According to rev-vdW-DF2//r2SCAN+rVV10, the reaction [C6H5O3P]H* + HfCl4 → [C6H5O3P]HfCl3* + HCl at a full inhibitor layer of phenylphosphonic acid (bound by PhPO3H2 → PC6H6O3* + ½ H2; 2.0 per nm²) on bare tungsten(110) (slab cell with a surface area of 1.48 nm²) (remark: not checked against measurements) has a transition-state energy (relative to the separated reactants) of -0.51 eV, an activation barrier (from the adsorbed state) of 0.64 eV, a reaction energy (from the separated reactants to the adsorbed products) of -0.59 eV and a reaction energy (from the separated reactants to the separated products) of -0.19 eV.